LuBiO4 (P21/c) by r2SCAN → a 7.671 Å, cell length b 5.386 Å, c lattice constant 7.666 Å, calculated density 9.445 g/cm3, average nearest-neighbor distance ⟨dNN⟩ 2.108 Å, lattice parameter β (conventional cell) 95.95 °
Al1 C1 Mo2 (R3m), tantalum atom occupying a molybdenum lattice site (site 2 of 2), 1/14 substitution by r2SCAN → a 3.012 Å, c lattice constant 20.31 Å, mean distance between the dopant and its 3 nearest neighbours 2.135 Å, change in cell volume per atom 0.584 %
Fe1 Ni2 (P-62m) by r2SCAN → a 6.828 Å, c lattice constant 2.456 Å
MgPbSe2 (C2/m), Br substituting for Se (next to 3 Mg and 3 Pb), 1 in 16 by r2SCAN → a 13.70 Å, cell length b 4.051 Å, c lattice constant 7.445 Å, mean distance between the dopant and its 6 nearest neighbours 3.088 Å, change in cell volume per atom 0.484 %
Bi1 Sb5 Sr8 (I-4) by r2SCAN → a 10.04 Å, c lattice constant 10.01 Å
Al8 Ir2 V1 (Immm), germanium atom occupying an aluminum lattice site (next to 7 Al, 3 Ir and 1 V), 1/32 substitution by r2SCAN → a 3.974 Å, cell length b 7.444 Å, c lattice constant 11.11 Å, mean distance between the dopant and its 11 nearest neighbours 2.741 Å, change in cell volume per atom 0.015 %
Ba1 Hg1 S4 Sn1 (Ama2), niobium atom occupying a tin lattice site, 1/4 substitution by r2SCAN → a 10.93 Å, cell length b 10.85 Å, c lattice constant 6.712 Å, mean distance between the dopant and its 4 nearest neighbours 2.322 Å, change in cell volume per atom -0.651 %
Al4 O7 Sr1 (C2/c), hydrogen atom occupying an oxygen lattice site (site 1 of 4), 1/28 substitution by r2SCAN → a 13.05 Å, cell length b 9.106 Å, c lattice constant 5.546 Å, mean distance between the dopant and its 2 nearest neighbours 1.765 Å, change in cell volume per atom 1.008 %
I4 S1 Tl6 (P4/mnc), bromine atom occupying an iodine lattice site, 1/16 substitution by r2SCAN → a 9.306 Å, c lattice constant 9.775 Å, mean distance between the dopant and its 6 nearest neighbours 3.380 Å, change in cell volume per atom -0.863 %
RbCl3 (R-3m), F substituting for Cl (2-fold site), 4.17% F by r2SCAN (remark: doubtful: the cells may differ in a second way, such as a distortion that only some of them made, so their differences needn't come from the stated change) → a 5.325 Å, c lattice constant 20.58 Å, change in cell volume per atom -4.231 %
Mg2 Pb3 S3 Se2 (C2/m), bromine atom occupying a sulfur lattice site (next to 3 Mg and 3 Pb), 1/9 substitution by r2SCAN → a 7.056 Å, cell length b 4.010 Å, c lattice constant 17.46 Å, mean distance between the dopant and its 6 nearest neighbours 3.066 Å, change in cell volume per atom 1.783 %
Ga1 In6 N7 (R-3), oxygen atom occupying a nitrogen lattice site (next to 6 In), 14.3% O-doped by r2SCAN → a 8.688 Å, c lattice constant 8.039 Å, mean distance between the dopant and its 6 nearest neighbours 2.377 Å, change in cell volume per atom 2.770 %
Al2 In1 P2 Sb1 (P3m1), silicon atom occupying a phosphorus lattice site (next to 3 Al and 1 In), 25% Si-doped by r2SCAN → a 4.066 Å, c lattice constant 10.49 Å, mean distance between the dopant and its 4 nearest neighbours 2.481 Å, change in cell volume per atom 0.782 %
Co2 Sn3 (P6_3/mmc) by r2SCAN → a 4.089 Å, c lattice constant 12.64 Å, calculated density 8.598 g/cm3, average nearest-neighbor distance ⟨dNN⟩ 2.549 Å, closest atom–atom distance 2.463 Å
Bi2 S1 Se2, free-standing 2D crystal by HSE06 → a 4.105 Å, thickness t measured between outermost atomic centres 6.833 Å
Ba2 O3 Zn1 (C2/c), antimony atom occupying a zinc lattice site, 1/4 substitution by r2SCAN → a 5.891 Å, cell length b 11.58 Å, c lattice constant 12.71 Å
Mg3 Rh4 V1 (P4/mmm) by r2SCAN → a 3.053 Å, c lattice constant 12.37 Å
Ga2 In1 Se2 Te1 (P3m1), phosphorus atom occupying a tellurium lattice site (site 2 of 2), 1/8 substitution by r2SCAN+D3(BJ) → a 3.951 Å, c lattice constant 24.54 Å, mean distance between the dopant and its 3 nearest neighbours 2.324 Å, change in cell volume per atom -1.669 %
K2AgSb (Cmcm), Cd substituting for Ag, 1 in 8 by r2SCAN → a 10.50 Å, cell length b 8.423 Å, c lattice constant 6.252 Å, mean distance between the dopant and its 2 nearest neighbours 2.757 Å, change in cell volume per atom 0.733 %
InGa6P3As4 (R3m), Ge substituting for Ga (site 1 of 6), 1 in 18 by r2SCAN → a 4.002 Å, c lattice constant 68.28 Å, mean distance between the dopant and its 4 nearest neighbours 2.450 Å, change in cell volume per atom 0.543 %
Ba1 Bi1 La1 (I4/mmm) by r2SCAN → a 5.065 Å, c lattice constant 18.83 Å
NbIr (Pmma) by PBEsol → a 13.65 Å, cell length b 2.840 Å, c lattice constant 4.819 Å, calculated density 15.20 g/cm3, average nearest-neighbor distance ⟨dNN⟩ 2.755 Å, closest atom–atom distance 2.747 Å [measured: NbIr (L1_0, P4/mmm): density = 15.2 g/cm³]
Ag1 Cu1 Sn1 (F-43m), lead atom occupying a silver lattice site, 1/8 substitution by r2SCAN → a 6.179 Å, mean distance between the dopant and its 4 nearest neighbours 2.707 Å, change in cell volume per atom 2.666 %
ordered In0.5Al0.5P0.5As0.5 (P-4m2), germanium atom occupying a phosphorus lattice site, 1/8 substitution by r2SCAN → a 4.080 Å, c lattice constant 11.73 Å, mean distance between the dopant and its 4 nearest neighbours 2.542 Å, change in cell volume per atom 0.864 %
Co1 Cu1 In1 (Cmcm), zinc atom occupying an indium lattice site, 1/8 substitution by PBEsol → a 4.034 Å, cell length b 8.312 Å, c lattice constant 4.988 Å, mean distance between the dopant and its 15 nearest neighbours 2.860 Å, change in cell volume per atom -1.975 %
F5 Fe1 Rb2 (P4/mmm) by r2SCAN (remark: not the ground state) → a 6.182 Å, c lattice constant 3.964 Å
Au1 Hf1 In1 (P-6m2), aluminum atom occupying an indium lattice site, 1/12 substitution by r2SCAN → a 4.663 Å, c lattice constant 3.151 Å, mean distance between the dopant and its 3 nearest neighbours 2.554 Å, change in cell volume per atom -0.786 %
Co1 P1 Sc1 (P31m) by r2SCAN → a 6.315 Å, c lattice constant 3.621 Å
CsCuZnSe2 (Cmme) by HSE06 → a 6.322 Å, cell length b 14.31 Å, c lattice constant 6.289 Å
P1 Pt1 Y1 (P-6m2), scandium atom occupying an yttrium lattice site, 1/12 substitution by r2SCAN → a 4.093 Å, c lattice constant 3.901 Å, mean distance between the dopant and its 12 nearest neighbours 3.025 Å, change in cell volume per atom -0.867 %
Ge1 In2 Na2 Se6 (Cc) by r2SCAN → a 12.75 Å, cell length b 8.262 Å, c lattice constant 12.94 Å
Ag9 Ga2 Sn1 (P4/mmm) by r2SCAN → a 4.125 Å, c lattice constant 12.42 Å